First-principles data

According to r²SCAN with HSE06 band edges, the point defect C_Al in rhombohedral AlLaO3 in R-3c (remark: a further charge may be stable; this method missed its lab check) has a highest stable charge of 1 e and a lowest stable charge of -1 e. At the HSE06 on r²SCAN geometries level, a Zn atom (bonded to 4 O; to 5 O without the defect; 3.89 Å from the defect) at an O vacancy (charge +2; the missing O was bonded to 1 In, 1 Ga and 1 Zn; nearest metals Zn at 1.7 Å, In at 2.1 Å, Ga at 2.9 Å, Zn at 3.2 Å and Zn at 3.5 Å) in a-InGaZnO4 model prepared by cooling at 270 K/ps (remark: such values missed their lab check; a learned potential made the glass; includes a lasting rearrangement of the glass) shows a quadrupole coupling C_Q of ⁶⁷Zn of -21.4 MHz. At the r²SCAN + T-matrix and Boltzmann transport level, Mg on In's site in bixbyite In2O3 in Ia-3 (C2-symmetric In site, charge +1, no free-carrier scattering) (remark: this method missed its lab check on dopants that give free carriers; the defect's scattering is probably a little low) shows a threshold defect concentration (lowering the lattice thermal conductivity at 300 K by 10%) of 6.1e+19 cm⁻³. At the ωB97M-V//r²SCAN+rVV10 level, the reaction O-H* + Ti(NMe2)4 → O-Ti(NMe2)3* + HNMe2 (Ti(NMe2)4 = tetrakis(dimethylamido)titanium) on amorphous HfO2 with 6.7×10¹⁴ OH/cm² (slab cell with a surface area of 1.19 nm²) (remark: r2SCAN+rVV10 missed its lab check on barriers; one patch of a glass that a learned potential made; other bonds change too) shows a transition-state energy (relative to the separated reactants) of -1.48 eV. At the PBE0-D3(BJ)//ωB97X-D3(BJ) level, the gas-phase dissociative electron attachment e⁻ + W(NtBu)2 → W(NtBu) + NtBu⁻ (remark: not checked against measurements) shows a thermochemical threshold energy at 0 K of 5.12 eV. At the optB86b-vdW on r²SCAN geometries level, vacancy-mediated migration of indium in Al3Ti in I4/mmm (occupying the Al lattice site, associated with a missing Al atom) (remark: the same calculation in r2SCAN missed its lab check; an upper bound) shows an activation energy of diffusion at a fixed vacancy concentration of 0.57 eV. According to binary-encounter-Bethe (BEB) theory on Hartree-Fock orbitals with an ωB97M-V threshold, gaseous MoBr (name: molybdenum monobromide) (remark: not checked against measurements; its ionization threshold is unsure; Hartree-Fock's electronic state may differ from DFT's) has a total electron-impact ionization cross section at 8 eV of 0.00170 Å², a total electron-impact ionization cross section at 10 eV of 0.393 Å², a total electron-impact ionization cross section at 12 eV of 1.46 Å², a total electron-impact ionization cross section at 15 eV of 3.50 Å², a total electron-impact ionization cross section at 20 eV of 6.01 Å² and a total electron-impact ionization cross section at 30 eV of 8.66 Å². At the harmonic transition-state theory on RPBE//rev-vdW-DF2 level, the reaction SiFN(CH3)2* → SiN(CH3)2* + F* on Si-terminated NbSi2(10-12) shows a log10 of the forward rate constant in s⁻¹ (200 °C) of 5.8, a log10 of the forward rate constant in s⁻¹ (300 °C) of 7.3, a log10 of the forward rate constant in s⁻¹ (400 °C) of 8.3 and a log10 of the backward rate constant in s⁻¹ (300 °C, per site at unit coverages) of 3.7.